DFT results

AlB2-type ZrB2 (-2.4% uniaxial strain along [1-100], other dimensions held) was studied in PBEsol, where its lowest ω_opt(Γ) (< 0 if imaginary) equals 462.2 cm-1.
Ga2CdNb (P4/mmm, #123) was studied in optB88-vdW, where its lowest ω_opt(Γ) (< 0 if imaginary) equals 120.9 cm-1.
Bi2GeS (I-42d, #122) (on the lattice of Tl2GeS) was studied in PBEsol, where its lowest ω_opt(Γ) (< 0 if imaginary) equals -102.3 cm-1.
W3Ta2TiN6 (P3m1, #156) was studied in PBEsol, where its lowest ω_opt(Γ) (< 0 if imaginary) equals 60.73 cm-1.
SnS2 (R-3m, #166) (+3% uniaxial strain along [1-100]) was studied in r2SCAN+D3(BJ), where its lowest ω_opt(Γ) (< 0 if imaginary) equals 22.87 cm-1.
SnTe (R-3m, #166) (+0.75% biaxial strain in the (0001) plane) was studied in rVV10, where its lowest ω_opt(Γ) (< 0 if imaginary) equals 43.97 cm-1.
Within PET-MAD-S 1.6 (machine-learned potential), ordered Hf0.5Zr0.5TaSi (I4mm, #107) is found to have a lowest ω_opt(Γ) (< 0 if imaginary) of 104.0 cm-1.
ordered PbS0.25Se0.5Te0.25 (P2/m, #10) (+1.6% biaxial strain in the (001) plane) was studied in PBEsol, where its lowest ω_opt(Γ) (< 0 if imaginary) equals -37.33 cm-1.